Computed values

DFT-PBEsol run on BaPbTi2O6 in P4/mmm finished: crystal density = 7.207 g/cm^3, average distance from each atom to its closest neighbor = 2.132 Å, a-axis length = 3.956 Å, c lattice constant = 7.896 Å, ⟨d_NN⟩ (Ti site, 6-fold coordination) = 1.977 Å
DFT-PBEsol run on ordered SrZr0.5Ti0.5O3 in #123 (remark: doubtful: it includes the strain energy of another functional's geometry) finished: E_f = -3.29 eV/atom